Simulation summary

Calculations on an inhibitor layer of 3-hexyne (bound by hexyne + H* → C6H11*) on amorphous Ta$_2$O$_5$ with 4.7 OH/nm² (supercell area of 1.27 nm²) with ωB97M-V//r2SCAN+rVV10 (remark: r2SCAN+rVV10 missed its lab check on layers' densities and losses; one patch of a glass that a learned potential made; the slab has a lower form; this layer may not form) yield a reaction energy per added molecule from 0 to 0.8 per nm² of -1.94 eV, a reaction energy per added molecule from 0.8 to 1.6 per nm² of -1.79 eV, a reaction energy per added molecule from 1.6 to 2.4 per nm² of -1.73 eV, a reaction energy per added molecule from 2.4 to 3.1 per nm² of -1.74 eV and a reaction energy per added molecule from 3.1 to 3.9 per nm² of -1.35 eV.
With ωB97M-V//ωB97X-D3(BJ), we obtain for the gas-phase dissociative electron attachment e⁻ + Ir(hfac)(C2H4) → Ir(C2H4)⁻ + hfac (hfac: hexafluoroacetylacetonato) (remark: not checked against measurements; a ground state's spin is unsure; spin-contaminated) a thermochemical threshold at 0 K of 3.43 eV.